Mg2Zn8Se2Te3S5 in Pm; PBEsol+D3(BJ) (remark: doubtful: it includes the strain energy of another functional's geometry); formation energy: -0.7 eV per atom